GaAlB2N4 (Amm2), -1.6% biaxial strain in the (001) plane; PET-OMAD-S (machine-learned potential); direction-averaged lattice contribution to the thermal conductivity at room temperature 91.82 W/m·K; lattice thermal conductivity (κxx + κyy + κzz)/3 at room temperature with one isotope per element 99.09 W/m·K